* H-Si(100) (2×1, singly terminated dimer atoms) relative to a-SiO2 at a surface OH coverage of 4.1 nm⁻², initial uptake of tricarbonyl(1,3-cyclohexadiene)ruthenium with no inhibitor, p_precursor = 10 Pa: transition-state theory on HSE06-D3(BJ)//r²SCAN+rVV10 (no better than guessing on published processes) (remark: r2SCAN+rVV10 missed its lab check on sticking probabilities; first steps on ideal surfaces, not a film's selectivity; one patch of a glass that a learned potential made; the limits are for a further step that takes 1 s or no time; the slab has a lower form; this approach missed its lab check on selectivity; uptake on SiO2 may be too low) lower limit of log10 of the uptake rate on H-terminated Si over that on SiO2 (150 °C) -8.8, lower limit of log10 of the uptake rate on H-terminated Si over that on SiO2 (250 °C) -9.1, lower limit of log10 of the uptake rate on H-terminated Si over that on SiO2 (350 °C) -7.7, upper limit of log10 of the uptake rate on H-terminated Si over that on SiO2 (150 °C) 0.5, upper limit of log10 of the uptake rate on H-terminated Si over that on SiO2 (250 °C) 1.7, upper limit of log10 of the uptake rate on H-terminated Si over that on SiO2 (350 °C) 1.5